According to ωB97M-V//r²SCAN+rVV10, atomic H adsorbed on amorphous SiO2 with 4.1 F per nm² (adsorbate surface density 0.69 × 10¹⁸ m⁻²) (remark: not checked against measurements; distant slab atoms move, so it may depend on the cell's size; one small patch, and a learned potential made the glass; the surface is metastable, as it has a lower form; a bond of the surface opens) has a ΔE_ads (negative means binding) of -0.08 eV and an adsorption energy relative to ½ H2 of 2.27 eV.